| Crystal | Space group | Case | Theory | Remark | Result |
|---|---|---|---|---|---|
| Ag | - | Ti_Ag-Vac_Ag pair, ground-state configuration along the migration path | r2SCAN | a rival form or path lies close; a doubtful electronic state; the same calculation in PBEsol missed its lab check | lowest principal value of the force dipole tensor (positive when it dilates the crystal) -3.3 eV; median of the three elastic dipole tensor eigenvalues (positive when the crystal tends to expand) -3.1 eV; P_1 (elastic dipole principal values ordered P_1 ≥ P_2 ≥ P_3, positive for dilatation of the crystal) -3.1 eV |
| HfZrO₄ | Pc | W_Hf-Vac_Zr pair, ordered alloy, ground-state structure in each charge state | r2SCAN | the supercell may bias an open shell's anisotropy; not checked against measurements | P_min (q = -3, E_F at VBM), lowest principal value of the elastic dipole tensor P_ij (P > 0 for expansion) 0.2 eV; median eigenvalue of P_ij for q = -3 and E_F = E_v (positive = lattice expansion) 9.7 eV; P_1 in the -3 charge state for E_F = E_v (elastic dipole principal values ordered P_1 ≥ P_2 ≥ P_3, positive for dilatation of the crystal) 12.3 eV |
| bixbyite In₂O₃ | Ia-3 | Alᵢ, ground-state configuration along the migration path | r2SCAN | not checked against measurements | P_min (q = +3, E_F at VBM), lowest principal value of the elastic dipole tensor P_ij (P > 0 for expansion) 19.7 eV; median eigenvalue of P_ij for q = +3 and E_F = E_v (positive = lattice expansion) 21.6 eV; P_1 in the +3 charge state for E_F = E_v (elastic dipole principal values ordered P_1 ≥ P_2 ≥ P_3, positive for dilatation of the crystal) 25.3 eV |
| wurtzite AlN | P63mc | Be on Al's site, in its lowest form at each charge | DD-r2SCAN | not checked against measurements | P_min (q = -1, E_F at VBM), lowest principal value of the elastic dipole tensor P_ij (P > 0 for expansion) -10.9 eV; median eigenvalue of P_ij for q = -1 and E_F = E_v (positive = lattice expansion) -1.7 eV; P_1 in the -1 charge state for E_F = E_v (elastic dipole principal values ordered P_1 ≥ P_2 ≥ P_3, positive for dilatation of the crystal) -1.7 eV |
| InGaZnO₄ | P2/m | Al_Ga-N_O pair, cation-ordered cell, minimum-energy defect configuration for every charge state | r2SCAN | the supercell may bias an open shell's anisotropy; not checked against measurements | P_min (q = +2, E_F at VBM), lowest principal value of the elastic dipole tensor P_ij (P > 0 for expansion) 0.5 eV; median eigenvalue of P_ij for q = +2 and E_F = E_v (positive = lattice expansion) 8.1 eV; P_1 in the +2 charge state for E_F = E_v (elastic dipole principal values ordered P_1 ≥ P_2 ≥ P_3, positive for dilatation of the crystal) 18.1 eV |
| A-type La₂O₃ | - | Mg_La-Vac_La pair, ground-state configuration along the migration path | r2SCAN | the pair may not be bound; a rival form or path lies close; not checked against measurements | P_min (q = -4, E_F at VBM), lowest principal value of the elastic dipole tensor P_ij (P > 0 for expansion) -0.6 eV; median eigenvalue of P_ij for q = -4 and E_F = E_v (positive = lattice expansion) 3.8 eV; P_1 in the -4 charge state for E_F = E_v (elastic dipole principal values ordered P_1 ≥ P_2 ≥ P_3, positive for dilatation of the crystal) 6.1 eV |
| Si | - | Vac_Si-Oᵢ pair, ground-state configuration in each charge state | DD-r2SCAN | - | P_min (q = -1, E_F at VBM), lowest principal value of the elastic dipole tensor P_ij (P > 0 for expansion) -16.7 eV; median eigenvalue of P_ij for q = -1 and E_F = E_v (positive = lattice expansion) -5.5 eV; P_1 in the -1 charge state for E_F = E_v (elastic dipole principal values ordered P_1 ≥ P_2 ≥ P_3, positive for dilatation of the crystal) 1.4 eV |
| α-Ti | P63/mmc | Ru on Ti's site next to a vacancy of Ti, in the lowest form on its migration path | PBEsol | a rival form or path lies close; this method missed its lab check | lowest principal value of the force dipole tensor (positive when it dilates the crystal) -18.1 eV; median of the three elastic dipole tensor eigenvalues (positive when the crystal tends to expand) -12.6 eV; P_1 (elastic dipole principal values ordered P_1 ≥ P_2 ≥ P_3, positive for dilatation of the crystal) 1.3 eV |
| C | Fd-3m | B_C-Mg_C pair, ground-state configuration in each charge state | r2SCAN | - | P_min (q = +1, E_F at VBM), lowest principal value of the elastic dipole tensor P_ij (P > 0 for expansion) 30.5 eV; median eigenvalue of P_ij for q = +1 and E_F = E_v (positive = lattice expansion) 30.8 eV; P_1 in the +1 charge state for E_F = E_v (elastic dipole principal values ordered P_1 ≥ P_2 ≥ P_3, positive for dilatation of the crystal) 30.8 eV |
| monoclinic HfO₂ | P2₁/c | Cᵢ, ground-state configuration in each charge state | r2SCAN | not checked against measurements | P_min (q = +4, E_F at VBM), lowest principal value of the elastic dipole tensor P_ij (P > 0 for expansion) -7.9 eV; median eigenvalue of P_ij for q = +4 and E_F = E_v (positive = lattice expansion) 4.5 eV; P_1 in the +4 charge state for E_F = E_v (elastic dipole principal values ordered P_1 ≥ P_2 ≥ P_3, positive for dilatation of the crystal) 22.5 eV |
| monoclinic ZrO₂ | - | Sb_Zr, ground-state configuration in each charge state | DD-r2SCAN | not checked against measurements | P_min (q = +1, E_F at VBM), lowest principal value of the elastic dipole tensor P_ij (P > 0 for expansion) -9.3 eV; median eigenvalue of P_ij for q = +1 and E_F = E_v (positive = lattice expansion) -1.9 eV; P_1 in the +1 charge state for E_F = E_v (elastic dipole principal values ordered P_1 ≥ P_2 ≥ P_3, positive for dilatation of the crystal) 6.2 eV |
| beta-SiC | - | Ge_Si-Vac_Si pair, ground-state configuration along the migration path | PBEsol | not checked against measurements | algebraically smallest eigenvalue of P_ij, the elastic dipole tensor, in the 0 charge state (positive if the crystal expands) -22.6 eV; P_2 (q = 0), elastic dipole tensor eigenvalue with P_1 ≤ P_2 ≤ P_3 (positive for expansion) -13.0 eV; largest eigenvalue of the defect force-dipole tensor at charge 0 (positive when the defect expands the lattice) 6.7 eV |
| sinoite (Si₂N₂O) | - | Hᵢ, ground-state configuration in each charge state | HSE06 | not checked against measurements | P_min (q = -1, E_F at VBM), lowest principal value of the elastic dipole tensor P_ij (P > 0 for expansion) -0.2 eV; median eigenvalue of P_ij for q = -1 and E_F = E_v (positive = lattice expansion) 4.0 eV; P_1 in the -1 charge state for E_F = E_v (elastic dipole principal values ordered P_1 ≥ P_2 ≥ P_3, positive for dilatation of the crystal) 11.0 eV |
| wurtzite GaN | P63mc | vacancy of Ga, in its lowest form at each charge | DD-r2SCAN | the spin is unsure; not checked against measurements | P_min (q = +1, E_F at VBM), lowest principal value of the elastic dipole tensor P_ij (P > 0 for expansion) 7.1 eV; median eigenvalue of P_ij for q = +1 and E_F = E_v (positive = lattice expansion) 9.1 eV; P_1 in the +1 charge state for E_F = E_v (elastic dipole principal values ordered P_1 ≥ P_2 ≥ P_3, positive for dilatation of the crystal) 9.1 eV |
| beta-Si₃N₄ | P6₃/m | Feᵢ, ground-state configuration along the migration path | HSE06 | the supercell may bias an open shell's anisotropy; not checked against measurements | P_min (q = +1, E_F at VBM), lowest principal value of the elastic dipole tensor P_ij (P > 0 for expansion) 2.6 eV; median eigenvalue of P_ij for q = +1 and E_F = E_v (positive = lattice expansion) 2.6 eV; P_1 in the +1 charge state for E_F = E_v (elastic dipole principal values ordered P_1 ≥ P_2 ≥ P_3, positive for dilatation of the crystal) 3.5 eV |
| rhombohedral LaAlO3 | R-3c | vacancy of O next to a vacancy of O, in its lowest form at each charge | r2SCAN | rough, as the host's stress is far from linear; a doubtful electronic state; not checked against measurements | P_min (q = +2, E_F at VBM), lowest principal value of the elastic dipole tensor P_ij (P > 0 for expansion) -3.6 eV; median eigenvalue of P_ij for q = +2 and E_F = E_v (positive = lattice expansion) 0.7 eV; P_1 in the +2 charge state for E_F = E_v (elastic dipole principal values ordered P_1 ≥ P_2 ≥ P_3, positive for dilatation of the crystal) 2.3 eV |
| ZnO | - | Vac_O, ground-state configuration in each charge state | DD-r2SCAN | not checked against measurements | P_min (q = +2, E_F at VBM), lowest principal value of the elastic dipole tensor P_ij (P > 0 for expansion) 11.7 eV; median eigenvalue of P_ij for q = +2 and E_F = E_v (positive = lattice expansion) 15.0 eV; P_1 in the +2 charge state for E_F = E_v (elastic dipole principal values ordered P_1 ≥ P_2 ≥ P_3, positive for dilatation of the crystal) 15.0 eV |
| α-MoSi₂ | I4/mmm | Vac_Mo | RPBE | not checked against measurements | lowest principal value of the force dipole tensor (positive when it dilates the crystal) -4.9 eV; median of the three elastic dipole tensor eigenvalues (positive when the crystal tends to expand) -4.9 eV; P_1 (elastic dipole principal values ordered P_1 ≥ P_2 ≥ P_3, positive for dilatation of the crystal) -0.9 eV |
| L12 Al₃Sc | Pm-3m | P_Al | PBEsol | not checked against measurements | lowest principal value of the force dipole tensor (positive when it dilates the crystal) -3.4 eV; median of the three elastic dipole tensor eigenvalues (positive when the crystal tends to expand) -3.4 eV; P_1 (elastic dipole principal values ordered P_1 ≥ P_2 ≥ P_3, positive for dilatation of the crystal) 1.3 eV |
| alpha-Al₂O₃ | R-3c | Pᵢ, ground-state configuration along the migration path | PBEsol | a rival form or path lies close; not checked against measurements | P_min (q = -1, E_F at VBM), lowest principal value of the elastic dipole tensor P_ij (P > 0 for expansion) 15.1 eV; median eigenvalue of P_ij for q = -1 and E_F = E_v (positive = lattice expansion) 42.6 eV; P_1 in the -1 charge state for E_F = E_v (elastic dipole principal values ordered P_1 ≥ P_2 ≥ P_3, positive for dilatation of the crystal) 51.3 eV |
| wurtzite BeO | P63mc | B on Be's site, in its lowest form at each charge | HSE06 | not checked against measurements | P_min (q = -3, E_F at VBM), lowest principal value of the elastic dipole tensor P_ij (P > 0 for expansion) 12.9 eV; median eigenvalue of P_ij for q = -3 and E_F = E_v (positive = lattice expansion) 26.4 eV; P_1 in the -3 charge state for E_F = E_v (elastic dipole principal values ordered P_1 ≥ P_2 ≥ P_3, positive for dilatation of the crystal) 45.9 eV |
| Cu₂O | Pn-3m | Cl_O-Hᵢ pair, ground-state configuration in each charge state | DD-r2SCAN | not checked against measurements | algebraically smallest eigenvalue of P_ij, the elastic dipole tensor, in the 0 charge state (positive if the crystal expands) 3.3 eV; P_2 (q = 0), elastic dipole tensor eigenvalue with P_1 ≤ P_2 ≤ P_3 (positive for expansion) 6.1 eV; largest eigenvalue of the defect force-dipole tensor at charge 0 (positive when the defect expands the lattice) 9.0 eV |
| MgO | Fm-3m | Ga on Mg's site next to a vacancy of Mg, in the lowest form on its migration path | r2SCAN | a rival form or path lies close; not checked against measurements | P_min (q = -1, E_F at VBM), lowest principal value of the elastic dipole tensor P_ij (P > 0 for expansion) 1.3 eV; median eigenvalue of P_ij for q = -1 and E_F = E_v (positive = lattice expansion) 1.3 eV; P_1 in the -1 charge state for E_F = E_v (elastic dipole principal values ordered P_1 ≥ P_2 ≥ P_3, positive for dilatation of the crystal) 1.9 eV |
| W | - | Al_W-Vac_W pair, ground-state configuration along the migration path | r2SCAN | the same calculation in PBEsol missed its lab check | lowest principal value of the force dipole tensor (positive when it dilates the crystal) -15.9 eV; median of the three elastic dipole tensor eigenvalues (positive when the crystal tends to expand) -11.7 eV; P_1 (elastic dipole principal values ordered P_1 ≥ P_2 ≥ P_3, positive for dilatation of the crystal) -11.7 eV |
| GaAs | - | B_Ga-O_As pair, ground-state configuration in each charge state | DD-r2SCAN | - | P_min (q = +1, E_F at VBM), lowest principal value of the elastic dipole tensor P_ij (P > 0 for expansion) -7.2 eV; median eigenvalue of P_ij for q = +1 and E_F = E_v (positive = lattice expansion) -4.2 eV; P_1 in the +1 charge state for E_F = E_v (elastic dipole principal values ordered P_1 ≥ P_2 ≥ P_3, positive for dilatation of the crystal) 2.1 eV |
| α-quartz GeO₂ | - | N_O-Vac_O pair, ground-state configuration along the migration path | r2SCAN | a rival form or path lies close; depends on the cell's size; not checked against measurements | P_min (q = -1, E_F at VBM), lowest principal value of the elastic dipole tensor P_ij (P > 0 for expansion) -6.8 eV; median eigenvalue of P_ij for q = -1 and E_F = E_v (positive = lattice expansion) -2.9 eV; P_1 in the -1 charge state for E_F = E_v (elastic dipole principal values ordered P_1 ≥ P_2 ≥ P_3, positive for dilatation of the crystal) 0.1 eV |
| β-Ga2O3 | C2/m | Sn on Ga's site, in its lowest form at each charge | HSE06 | not checked against measurements | P_min (q = +1, E_F at VBM), lowest principal value of the elastic dipole tensor P_ij (P > 0 for expansion) 5.8 eV; median eigenvalue of P_ij for q = +1 and E_F = E_v (positive = lattice expansion) 7.4 eV; P_1 in the +1 charge state for E_F = E_v (elastic dipole principal values ordered P_1 ≥ P_2 ≥ P_3, positive for dilatation of the crystal) 8.2 eV |
| diamond-cubic Ge | Fd-3m | B on Ge's site next to interstitial H, in its lowest form at each charge | HSE06 | - | algebraically smallest eigenvalue of P_ij, the elastic dipole tensor, in the 0 charge state (positive if the crystal expands) -6.5 eV; P_2 (q = 0), elastic dipole tensor eigenvalue with P_1 ≤ P_2 ≤ P_3 (positive for expansion) -6.5 eV; largest eigenvalue of the defect force-dipole tensor at charge 0 (positive when the defect expands the lattice) -0.8 eV |
| B20 CoSi | P213 | Mn on Co's site | RPBE | not checked against measurements | lowest principal value of the force dipole tensor (positive when it dilates the crystal) 1.9 eV; median of the three elastic dipole tensor eigenvalues (positive when the crystal tends to expand) 2.8 eV; P_1 (elastic dipole principal values ordered P_1 ≥ P_2 ≥ P_3, positive for dilatation of the crystal) 2.8 eV |
| cubic Y₂O₃ | Ia-3 | Si_Y, ground-state configuration in each charge state | r2SCAN | not checked against measurements | P_min (q = -1, E_F at VBM), lowest principal value of the elastic dipole tensor P_ij (P > 0 for expansion) -7.4 eV; median eigenvalue of P_ij for q = -1 and E_F = E_v (positive = lattice expansion) -4.1 eV; P_1 in the -1 charge state for E_F = E_v (elastic dipole principal values ordered P_1 ≥ P_2 ≥ P_3, positive for dilatation of the crystal) 9.7 eV |